DFT results

| Compound | Symmetry | System | Functional | Remark | Result | expt. |
|---|---|---|---|---|---|---|
| In2Ga2PAs3 | No. 160 | - | HSE06 | - | calculated band gap 0.3 eV | - |
| Mg2LiAu | No. 225 | superlattice with a 1 + 1 repeat | PBE | - | calculated band gap 0.0 eV | - |
| Ga4P2AsSb | I-4 | - | PBEsol | - | hole mass (harmonic mean over directions) 0.145 m_e | - |
| PdPtGeSi | No. 6 | superlattice with a 1 + 1 repeat | MACE-MPA-0 (machine-learned potential) | - | formation energy -0.5 eV per atom | - |
| ordered Ba0.5Sr0.5Cl2 | No. 123 | superlattice with a 1 + 1 repeat | LDA | doubtful: it includes the strain energy of another functional's geometry | formation energy -2.7 eV per atom | - |
| WSeTe | - | 2D form, bilayer, 180° twist, Te on top of W | LDA | doubtful | ionization energy 5.6 eV | - |
| Al2NP | No. 156 | - | PBE | - | volume 15 Å³ per atom | - |
| NaLiTaNbO6 | R3 | 1 + 1 superlattice | SevenNet-0 (machine-learned potential) | - | elastic constant C44 42.14 GPa; highest zone-centre vibration of the computed cell 886.8 cm⁻¹; Poisson's ratio (Hill average) 0.281; longitudinal speed of sound in a polycrystal 5.399 km/s; transverse speed of sound in a polycrystal 2.982 km/s; elastic Debye temperature 434.3 K | - |
| InGaSeTe | - | 2D form | r2SCAN+D3(BJ) | doubtful | electron affinity 4.4 eV | - |
| Al2B2N2AsP | No. 156 | superlattice with a 2 + 2 repeat | RPBE | - | electron effective mass 0.27 electron masses | - |
| PbSiSnGe | No. 6 | superlattice with a 2 + 2 repeat | PET-OMAD-S (machine-learned potential) | - | formation energy 0.2 eV per atom | - |
| Na2Sb2S3Se | Imm2 | - | PET-OMAD-S (machine-learned potential) | - | formation energy -0.6 eV per atom | - |
| CoBr2 (cobalt(II) bromide) | - | 2D form, bilayer, 0° twist, Br atop Co | HSEsol | - | largest spin moment on one atom 2.634 μB | - |
| Zn4TeSeS2 | Cm | 1 + 1 superlattice | HSE06@PBE | - | calculated band gap 1.8 eV | - |
| TiTe2 (titanium ditelluride) | - | 2D form | rSCAN | - | density of states within about 0.2 eV of the Fermi level 0.435 states/eV per atom | - |
| Cd3HgS2Te2 | No. 156 | - | LDA | - | highest zone-centre vibration of the computed cell 282.9 cm⁻¹ | - |
| MnFe2Co | No. 187 | - | revPBE | doubtful | density of states within about 0.4 eV of the Fermi level 1.226 states/eV per atom; spin polarisation near the Fermi level -12.02 %; largest spin moment on one atom 1.546 μB | - |
| In2Al4As4BiP | No. 156 | superlattice with a 2 + 2 repeat | r²SCAN | - | density of states within about 0.4 eV of the Fermi level 0.125 states/eV per atom | - |
| Sn2Ge2SSe3 | No. 6 | superlattice with a 2 + 2 repeat | TASK | doubtful | electron effective mass 0.35 electron masses | - |
| Li4GaBSb2 | R-3m | 2 + 2 superlattice | PBE | - | formation energy 0.0 eV per atom | - |
| beta-magnesium arsenide | - | - | PBEsol | - | density 3.520 g/cm³; mean distance to the nearest neighbour 2.665 Å; lattice constant a 4.261 Å; lattice constant c 6.683 Å; mean distance from As to its 7 nearest neighbours 2.753 Å | a = 4.264, c = 6.738 Å (La2O3 type); Mg3As2 (phase not stated): density = 3.15 g/cm³ (298 K) |
| Ag2Cu4SnAu | No. 156 | superlattice with a 1 + 1 repeat | PBEsol | - | volume 15 Å³ per atom | - |
| PtSSe | - | 2D form | PBE+D3(BJ) | doubtful | ionization energy 6.3 eV | - |
| HfSTe | - | 2D form, bilayer, 0° twist, Te atop Hf | PBE+D3(BJ) | doubtful | work function 4.8 eV | - |
| ZnCdTi2C2Se2 | No. 25 | superlattice with a 2 + 2 repeat | PET-MAD-S 1.6 (machine-learned potential) | - | formation energy -0.3 eV per atom | - |
| CoZnOSe | No. 156 | - | PBEsol | - | formation energy -0.4 eV per atom | - |
| CoMn | No. 187 | - | PBE | - | density of states within about 0.4 eV of the Fermi level 1.350 states/eV per atom | - |
| TiWCo4Al2 | No. 123 | superlattice with a 2 + 2 repeat | PBE | - | formation energy -0.3 eV per atom | - |
| In3PAs2 | No. 44 | - | r²SCAN | doubtful: it includes the strain energy of another functional's geometry | formation energy -0.4 eV per atom | - |
| BaSrCd4As4 | P-3m1 | 1 + 1 superlattice | PBE | - | volume 27 Å³ per atom | - |
| GaAlBiSb | No. 156 | superlattice with a 1 + 1 repeat | PBEsol | - | bulk modulus 47 GPa | - |
| VS2 (vanadium disulfide) | - | 2D form, bilayer, 0° twist, S atop V | LDA | - | work function 5.8 eV | - |